gaseous Zn(O2CH)2⁻, doublet, rearranged, anion of: bis(formato)zinc by ωB97X-D3(BJ) -> Zn partial atomic charge (Hirshfeld) 0.19 e, Hirshfeld spin population on the Zn atom 0.82
gaseous Zn(OH)(dmap)⁺, doublet, rearranged, cation of: (1-dimethylamino-2-propoxo)(hydroxo)zinc by ωB97X-D3(BJ) -> Zn partial atomic charge (Hirshfeld) 0.66 e, Hirshfeld spin population on the Zn atom 0.00